bare TiN(100), C atom (bonded to 2 H, O and C; one of 4 alike) of intact adsorbed Si(OEt)4, coverage 0.86 per nm²
functional: r2SCAN+rVV10
smallest bond length d(C–H): 1.09 Å
longest C–H bond length: 1.10 Å
bond length d(C-O): 1.42 Å
length of the C–C bond: 1.52 Å
height above the topmost non-hydrogen atom of the adsorbate-free surface: 2.9 Å